Q: What does DFT (r2SCAN) give for O_i point defect near the interface of a-HfO2 on a-In3GaZn2O8 (5.9 Å into the amorphous HfO2 from interface 1, bonded to 2 Hf + 1 O at charge +2, bonded to 3 Hf at charge -2) (remark: one site in one model; a metastable level in HSE06; the glass itself may hold the carrier; includes a wider rearrangement of the stack; the defect moves or rebonds away from this site; not converged with the cell's size; the same calculation in HSE06 missed its lab check)?
A: The thermodynamic transition level ε(+2/+1) relative to the valence band maximum of amorphous In3GaZn2O8 is 0.97 eV and the thermodynamic transition level ε(-1/-2) relative to the valence band maximum of amorphous In3GaZn2O8 is 0.29 eV.

Q: What does DFT (r2SCAN) give for an O vacancy near the interface of amorphous Al2O3 on amorphous In3GaZn2O8 (0.4 Å into the amorphous Al2O3 from interface 2) (remark: one site in one model; one charge is only metastable; a nearby site is lower; a lower state of another sort isn't counted; includes a wider rearrangement of the stack; a lower structure may be missing; the same calculation in HSE06 missed its lab check)?
A: The thermodynamic transition level ε(+2/+1) relative to the valence band maximum of amorphous In3GaZn2O8 is 2.43 eV and the thermodynamic transition level ε(+2/0) relative to the valence band maximum of amorphous In3GaZn2O8 is 1.82 eV.